Calculated properties

Within PBEsol, Li₂CdI₄ [I4̄2m, no. 121] is found to have an electron effective mass of 0.37 m_e. Within r2SCAN, Rb₂H₂SSe [Pm, no. 6] is found to have an electron effective mass of 0.39 m_e. aluminum niobate [F4̄3m, no. 216] was studied in SOGGA11, where its electron effective mass equals 0.76 m_e. Within PBEsol, Al3As2Sb [Pmn21] is found to have an electron effective mass of 0.33 m_e. MgSnPBi [I2₁2₁2₁, no. 24] was studied in r2SCAN (remark: doubtful: the gap is so narrow that the bands may be inverted), where its electron effective mass equals 0.05 m_e. Within LDA, Li₂AgIrCl₆ [P3̄m1, no. 164] is found to have an electron effective mass of 1.20 m_e. Within PBEsol, MgY₂SnO₆ [R3̄, no. 148] is found to have an electron effective mass of 0.43 m_e. Within r²SCAN+rVV10, In₄Te₂SeS [R3m, no. 160] is found to have an electron effective mass of 0.11 m_e. Within r2SCAN, CsRbCaThSe₄ [P2/m, no. 10] is found to have an electron effective mass of 0.69 m_e. Tl2ZrCl4IBr [Cm] was studied in rSCAN, where its electron effective mass equals 1.87 m_e. Within LMBJ, Mg₄S₃O₅ [R3, no. 146] is found to have an electron effective mass of 1.66 m_e. Within SCAN+rVV10, InGaSSe [C2/m, no. 12] is found to have an electron effective mass of 0.28 m_e. MgHgS₂ [P4̄m2, no. 115] was studied in PBEsol, where its electron effective mass equals 0.15 m_e. KLaAg₂I₆ [R3, no. 146] was studied in PBEsol+D3(BJ), where its electron effective mass equals 0.42 m_e. Within HSE06, LiBa2CuBi2 [P-6m2] is found to have an electron effective mass of 0.05 m_e. Within r2SCAN, InGaAl₄Sb₆ [P3m1, no. 156] is found to have an electron effective mass of 0.09 m_e. YPO₂S [P3m1, no. 156] was studied in r²SCAN+rVV10, where its electron effective mass equals 0.84 m_e. Within AK13, Cd₄ZnS₄Se [R3m, no. 160] is found to have an electron effective mass of 0.26 m_e. Within LDA, Sr₂CP₂ClBr [Cm, no. 8] (remark: doubtful) is found to have an electron effective mass of 2.25 m_e. Within PBEsol, Li₂GeSSe₂ [Imm2, no. 44] (remark: doubtful: the gap is so narrow that the bands may be inverted) is found to have an electron effective mass of 0.37 m_e. SrCaI₃Br [C2/m, no. 12] was studied in HLE17, where its electron effective mass equals 1.30 m_e. SnGe₃Se₈ [P4̄, no. 81] was studied in MVS, where its electron effective mass equals 0.58 m_e. SrSnSeO6 [P312] was studied in r2SCAN, where its electron effective mass equals 0.49 m_e. InGa₆P₇ [Imm2, no. 44] was studied in r2SCAN (remark: doubtful), where its electron effective mass equals 0.32 m_e.